Calculated properties

| compound | space group | functional | maximum local magnetic moment [μ_B] | Js [T] | absolute spin polarisation at the Fermi level [%] | energy advantage of parallel spin alignment over the best alternative arrangement [meV per magnetic atom] |
|---|---|---|---|---|---|---|
| La₄Mg₃MnNi₁₆ | P4̄3m | r²SCAN | 4.26 | 0.26 | 67 | 55.7 |